First-principles data

Task: estimate the DD-RSH-CAM result for Re at the Hf position in hafnium zirconium oxide (HfZrO<sub>4</sub>) (P2<sub>1</sub>, monoclinic) (ordered alloy).
Answer: nearest-neighbour distance d<sub>NN</sub> of Re (neighbour: O), charge -5 2.03 Å and Re displacement from the ideal lattice site, charge state -5 0.99 Å

Task: estimate the HSE06 hybrid DFT result for Re at the Y position in rhombohedral YOF.
Answer: nearest-neighbour distance d<sub>NN</sub> of Re (neighbour: O), charge -2 1.99 Å, Re displacement from the ideal lattice site, charge state -2 1.13 Å, nearest-neighbour distance d<sub>NN</sub> of Re (neighbour: O), charge -3 2.06 Å, Re displacement from the ideal lattice site, charge state -3 1.22 Å, nearest-neighbour distance d<sub>NN</sub> of Re (neighbour: O), charge -4 2.13 Å and Re displacement from the ideal lattice site, charge state -4 1.34 Å

Q: What does r2SCAN meta-GGA give for Re on Dy's site in Dy2O3 (Ia-3) (on the 8a site with 6 O neighbours at a mean 2.28 Å)?
A: The nearest-neighbour distance d<sub>NN</sub> of Re (neighbour: O), charge +4 is 1.90 Å, the Re displacement from the ideal lattice site, charge state +4 is 0.00 Å, the nearest-neighbour distance d<sub>NN</sub> of Re (neighbour: O), charge +2 is 2.00 Å, the Re displacement from the ideal lattice site, charge state +2 is 0.00 Å, the nearest-neighbour distance d<sub>NN</sub> of Re (neighbour: O), charge -1 is 2.22 Å and the Re displacement from the ideal lattice site, charge state -1 is 0.15 Å.

Task: estimate the r2SCAN meta-GGA result for Re on Pb's site in PbZrO3 (Pbam) (on the 4h site with 8 O neighbours at a mean 2.73 Å).
Answer: nearest-neighbour distance d<sub>NN</sub> of Re (neighbour: O), charge +5 1.72 Å, Re displacement from the ideal lattice site, charge state +5 0.55 Å, nearest-neighbour distance d<sub>NN</sub> of Re (neighbour: O), charge +4 1.71 Å, Re displacement from the ideal lattice site, charge state +4 0.54 Å, nearest-neighbour distance d<sub>NN</sub> of Re (neighbour: O), charge +3 1.93 Å and Re displacement from the ideal lattice site, charge state +3 0.79 Å